HSE03 predicts that WRu8 [I4/mmm, no. 139] has an atomic volume of 14 Å³/atom.

r²SCAN+rVV10 predicts that In2PbCl2Br2 [C2/m, no. 12] ((001) in-plane biaxial strain of +2.4%) has an atomic volume of 33 Å³/atom.

LDA (VWN) gives Fe4ZnGa [C2/m] (spins up-up-down) a net magnetization of 0.5 μB/atom.

HSE06 gives HfZr4In [Cmmm] an enthalpy of formation of -0.1 eV/atom.

PET-OMat-S (machine-learned potential) predicts that RhCuSn3 [I4mm, no. 107] has a softest optical mode frequency at q = 0 (negative if unstable) of 27.89 cm⁻¹.

rVV10 predicts that V2TiReS8 [Pmm2, no. 25] has a softest optical mode frequency at q = 0 (negative if unstable) of 27.57 cm⁻¹.

N12-SX predicts that Cd3Mg3S4Se2 [C2/m, no. 12] has a calculated VBM–CBM gap of 1.8 eV.

OFR2 predicts that Co2AgAl3 [P3m1, no. 156] (in the Co2CuAl3 lattice) has a net magnetization of 0.5 μB/atom.

r2SCAN predicts that Nb3Ag [Pm-3n, no. 223] has a bulk modulus K of 174 GPa.

r2SCAN predicts that YSc2S3 [P-3m1, no. 164] has an atomic volume of 19 Å³/atom.

OFR2 predicts that VFe2 [I4/mmm, no. 139] (remark: doubtful) has an enthalpy of formation of -0.1 eV/atom.

r²SCAN+SOC gives CsHI2 [I4/mcm, no. 140] (uniaxial [100] strain of -1%) an atomic volume of 43 Å³/atom.

vdW-DF3-opt2 predicts that Cd4SSeTe2 [I-42m, no. 121] has a hole eff. mass (directional harmonic avg.) of 0.108 m_e.

r²SCAN+D3(BJ) predicts that GaAlSe3 [Cmc21, no. 36] (uniaxial [001] strain of +1%) has a calculated lowest direct bandgap of 1.354 eV.

r2SCAN predicts that SiGeS4 [I-4, no. 82] ((100) in-plane biaxial strain of -2%) has an atomic volume of 22 Å³/atom.

r2SCAN gives Ru5Pt2Si2Ge2 [P3m1, no. 156] (at 15 GPa) a (V − V0)/V0 of -6.021 %.